First-principles data

compound & case & theory & remark & adsorption-induced vacuum level shift ΔE_vac (relative to the surface without adsorbate) [eV] \\
\hline
fluorinated wurtzite ZnO(10-10) (F coverage 11.9 nm⁻²) & reacted SiCl4 (split into Cl3Si (on O) and Cl (on Zn)), surface coverage 0.75 nm⁻² & r2SCAN on r2SCAN+rVV10 geometries & the surface is metastable, as it has a lower form; other products may be lower & -0.61 \\
clean m-ZrO₂(-111) & intact adsorbed AlMe2(OiPr), surface coverage 0.75 nm⁻² & r2SCAN on r2SCAN+rVV10 geometries & - & -0.37 \\
(10-10) surface of AlN with one NH₂ group bound to each outermost aluminum atom and one hydrogen atom to each outermost nitrogen atom & intact adsorbed BCl3, surface coverage 1.08 nm⁻² & r2SCAN on r2SCAN+rVV10 geometries & - & 1.53 \\
β-Si₃N₄(0001) termination carrying 6.0 NH₂ + 6.0 NH per nm² & intact adsorbed ZrCp(NMe2)3, surface coverage 0.67 nm⁻² & r2SCAN on r2SCAN+rVV10 geometries & - & -0.02 \\
OCH₃-functionalized α-cristobalite SiO₂(101) (4.9 groups/nm²) & reacted SiCl4 (split into Cl3Si (on O) and CH3Cl (with CH3 from the slab, with no bond to the surface)), surface coverage 0.61 nm⁻² & r2SCAN on r2SCAN+rVV10 geometries & other products may be lower & 0.47 \\
Si(100)-(2×1), with one NH2 and one H on each dimer, and every NH2 on the same side of the row & reacted SF6 (split into F4S (with no bond to the surface) and 2 × F (on Si)), coverage 0.85 per nm² & r2SCAN on r2SCAN+rVV10 geometries & other products may be lower & 0.59 \\
bare (110) face of InP & adsorbed product of the step Si2Cl6 → SiCl3* + SiCl3* (SiCl3 = trichlorosilyl), surface coverage 0.68 nm⁻² & r2SCAN on r2SCAN+rVV10 geometries & the product may have lower forms & 0.21 \\
hydroxylated anatase TiO₂(001) surface (4.7 terminal OH/nm²) & adsorbed product of the step O-H* + Ti(NEt2)4 → O-Ti(NEt2)3* + HNEt2, surface coverage 0.78 nm⁻² & r2SCAN on r2SCAN+rVV10 geometries & the real surface's full reconstruction is left out; the product may have lower forms & -0.64 \\
hydroxylated hexagonal La₂O₃(0001) surface at a coverage of 10.0 OH nm⁻² & adsorbed product of the step O-AlMeCl* + H2O → O-AlCl(OH)* + CH4 (earlier: AlMe2Cl monomer binds at O-H and loses Me as CH4), surface coverage 0.83 nm⁻² & r2SCAN on r2SCAN+rVV10 geometries & one of several forms of this termination; the surface is metastable, as it has a lower form; the product may have lower forms & 0.70 \\
hydroxylated m-HfO₂(-111) with terminal and bridging OH coverages of 2.3 and 2.3 nm⁻² & adsorbed product of the step O-HfBr3* + H2O → O-HfBr2(OH)* + HBr (earlier: HfBr4 binds at O-H and loses Br as HBr), surface coverage 0.76 nm⁻² & r2SCAN on r2SCAN+rVV10 geometries & the product may have lower forms & 0.61 \\
bare β-Ga2O3(010) & reacted TaCl5 (split into Cl4Ta (on Ga and O) and Cl (on Ga)), coverage 0.73 per nm² & r2SCAN on r2SCAN+rVV10 geometries & the surface is metastable, as it has a lower form; other products may be lower & 0.21 \\
p(2×2) asymmetric-dimer phase of clean Si₀.₅Ge₀.₅(100) & reacted trisilylamine (split into SiH3 (on Ge) and H6NSi2 (on Si)), surface coverage 0.82 nm⁻² & r2SCAN on r2SCAN+rVV10 geometries & one random arrangement of the alloy; other products may be lower & -0.20 \\
bare GaAs(110) & intact adsorbed BCl3, coverage 0.74 per nm² & r2SCAN on r2SCAN+rVV10 geometries & - & 0.36 \\
bixbyite-phase In₂O₃ (111) surface after fluorination (3.4 × 10¹⁴ bridging F atoms/cm²) & reacted SiMe3Cl (split into C3H9FSi (with F from the slab, with no bond to the surface) and Cl (on In)), surface coverage 0.56 nm⁻² & r2SCAN on r2SCAN+rVV10 geometries & other products may be lower & -0.51 \\
Ge(100)-(2×1):H,OH with one of each on every dimer and all OH along the same edge of the row & adsorbed product of the step O-H* + MgCp2 → O-Mg(C5H5)* + CpH, surface coverage 0.78 nm⁻² & r2SCAN on r2SCAN+rVV10 geometries & the product may have lower forms & 0.20 \\
bare (10-10) face of GaN & intact adsorbed NH3, surface coverage 1.01 nm⁻² & r2SCAN on r2SCAN+rVV10 geometries & - & -0.92 \\
hydroxylated rutile SnO₂(110) with 4.7 terminal and 4.7 bridging OH per nm² & adsorbed product of the step OH* + CF3COOH → O2CCF3* + H2O, surface coverage 0.78 nm⁻² & r2SCAN on r2SCAN+rVV10 geometries & the product may have lower forms & 0.45 \\